Compound; Symmetry; System; Method; Remark; Result
ScTaN2O; No. 99; external pressure of 10 GPa; HSE12s+SOC; -; elastic constant C44 -44.52 GPa
YBiTe; P4/nmm; -; PET-OMat-S (machine-learned potential); -; "elastic constant C44 20.48 GPa; Voigt-Reuss-Hill Poisson ratio ν_VRH 0.283; aggregate compressional wave velocity VP 3.340 km s⁻¹; vt (polycrystal) 1.839 km s⁻¹; Debye temperature from elastic constants 195.8 K"
CuRhAl12; R-3; -; MACE-MPA-0 (machine-learned potential); -; "elastic constant C44 30.13 GPa; Voigt-Reuss-Hill Poisson ratio ν_VRH 0.382; aggregate compressional wave velocity VP 5.904 km s⁻¹; vt (polycrystal) 2.580 km s⁻¹; Debye temperature from elastic constants 347.8 K"
CaGeSe2; Fd-3m; -; LDA; -; "elastic constant C44 25.21 GPa; Voigt-Reuss-Hill Poisson ratio ν_VRH 0.244; aggregate compressional wave velocity VP 4.846 km s⁻¹; vt (polycrystal) 2.821 km s⁻¹; Debye temperature from elastic constants 327.6 K"
Ru2IrO6; No. 164; -; MACE-MPA-0 (machine-learned potential); -; "elastic constant C44 163.8 GPa; Voigt-Reuss-Hill Poisson ratio ν_VRH 0.332; aggregate compressional wave velocity VP 7.162 km s⁻¹; vt (polycrystal) 3.590 km s⁻¹; Debye temperature from elastic constants 560.2 K"
Ba8LaYN10; No. 75; -; MACE-MPA-0 (machine-learned potential); -; "elastic constant C44 22.11 GPa; Voigt-Reuss-Hill Poisson ratio ν_VRH 0.294; aggregate compressional wave velocity VP 3.569 km s⁻¹; vt (polycrystal) 1.928 km s⁻¹; Debye temperature from elastic constants 228.1 K"
ReFe6Ge6; P6/mmm; -; PET-OMat-S (machine-learned potential); -; "elastic constant C44 68.80 GPa; Voigt-Reuss-Hill Poisson ratio ν_VRH 0.256; aggregate compressional wave velocity VP 4.803 km s⁻¹; vt (polycrystal) 2.752 km s⁻¹; Debye temperature from elastic constants 383.5 K"
Mn2STe; No. 122; -; MACE-MPA-0 (machine-learned potential); not the ground state; "elastic constant C44 19.73 GPa; Voigt-Reuss-Hill Poisson ratio ν_VRH 0.325; aggregate compressional wave velocity VP 3.766 km s⁻¹; vt (polycrystal) 1.916 km s⁻¹; Debye temperature from elastic constants 212.2 K"
Ga7P2As4Sb; No. 160; -; PET-OMAD-S (machine-learned potential); -; "elastic constant C44 32.24 GPa; Voigt-Reuss-Hill Poisson ratio ν_VRH 0.263; calculated Vickers hardness (empirical relation) 5.493 GPa; aggregate compressional wave velocity VP 4.721 km s⁻¹; vt (polycrystal) 2.677 km s⁻¹; Debye temperature from elastic constants 313.0 K"
CoPtSi; No. 129; -; PET-OMat-S (machine-learned potential); -; "elastic constant C44 40.24 GPa; Voigt-Reuss-Hill Poisson ratio ν_VRH 0.363; aggregate compressional wave velocity VP 4.927 km s⁻¹; vt (polycrystal) 2.284 km s⁻¹; Debye temperature from elastic constants 326.6 K"
Hf3Co2Ga3; No. 189; -; PET-OMat-S (machine-learned potential); -; "elastic constant C44 93.99 GPa; Voigt-Reuss-Hill Poisson ratio ν_VRH 0.277; aggregate compressional wave velocity VP 4.512 km s⁻¹; vt (polycrystal) 2.505 km s⁻¹; Debye temperature from elastic constants 326.3 K"
V3CrC4; P4/mmm; -; GFN1-xTB (tight binding); -; "elastic constant C44 91.08 GPa; Voigt-Reuss-Hill Poisson ratio ν_VRH 0.302; aggregate compressional wave velocity VP 7.983 km s⁻¹; vt (polycrystal) 4.255 km s⁻¹; Debye temperature from elastic constants 700.1 K"
Hf3ZrCu4; P4/mmm; -; MACE-MPA-0 (machine-learned potential); -; "elastic constant C44 61.99 GPa; Voigt-Reuss-Hill Poisson ratio ν_VRH 0.339; aggregate compressional wave velocity VP 3.993 km s⁻¹; vt (polycrystal) 1.969 km s⁻¹; Debye temperature from elastic constants 255.8 K"
CaTiH4; No. 166; -; MACE-MPA-0 (machine-learned potential); -; "elastic constant C44 47.72 GPa; Voigt-Reuss-Hill Poisson ratio ν_VRH 0.228; aggregate compressional wave velocity VP 6.821 km s⁻¹; vt (polycrystal) 4.049 km s⁻¹; Debye temperature from elastic constants 635.1 K"
ScCuOS; No. 166; -; SevenNet-0 (machine-learned potential); -; "elastic constant C44 52.04 GPa; Voigt-Reuss-Hill Poisson ratio ν_VRH 0.322; aggregate compressional wave velocity VP 5.953 km s⁻¹; vt (polycrystal) 3.051 km s⁻¹; Debye temperature from elastic constants 423.6 K"
MgNiPtIn; P4/mmm; -; SevenNet-0 (machine-learned potential); -; "elastic constant C44 45.26 GPa; Voigt-Reuss-Hill Poisson ratio ν_VRH 0.392; aggregate compressional wave velocity VP 4.005 km s⁻¹; vt (polycrystal) 1.686 km s⁻¹; Debye temperature from elastic constants 226.4 K"